First-principles data

## GePtRuSi (P21)
PET-OMat-S (machine-learned potential) results
minimum optical phonon frequency ω_min at the Γ point (imaginary modes negative): 54.64 cm^-1

## TaTe2 (R-3m), +3% uniaxial strain along [11-20]
PBE+D3(BJ) results
minimum optical phonon frequency ω_min at the Γ point (imaginary modes negative): 110.0 cm^-1

## graphite (C) (P63/mmc), +0.5% biaxial strain in the (0001) plane
r2SCAN+rVV10 results
minimum optical phonon frequency ω_min at the Γ point (imaginary modes negative): 46.46 cm^-1

## ordered AlP0.25Sb0.75 (P-4m2)
PET-MAD-S 1.6 (machine-learned potential) results
minimum optical phonon frequency ω_min at the Γ point (imaginary modes negative): 61.99 cm^-1

## Ba2HfPbO6 (P4/mmm), +1% biaxial strain in the (001) plane
DFT-PBE results
minimum optical phonon frequency ω_min at the Γ point (imaginary modes negative): 60.02 cm^-1

## AlGa4InP6 (P3m1)
SevenNet-l3i5 (machine-learned potential) results
minimum optical phonon frequency ω_min at the Γ point (imaginary modes negative): 42.99 cm^-1

## Ru2CoNiSi8 (Cm)
PET-OMat-S (machine-learned potential) results
minimum optical phonon frequency ω_min at the Γ point (imaginary modes negative): 101.2 cm^-1

## Al2InSb3 (P3m1), +0.5% uniaxial strain along [1-100]
DFT-PBE results
minimum optical phonon frequency ω_min at the Γ point (imaginary modes negative): 37.01 cm^-1